hybrid DFT (HSE06) predicts that Bi₂AuF₁₂ [P1̄, no. 2] has an electronic dielectric constant of 2.80, an index of refraction of 1.67, a birefringence of 0.090, an optical reflectivity at photon energies below Eg of 0.064 and an αe of 19.4 Å³ per formula unit.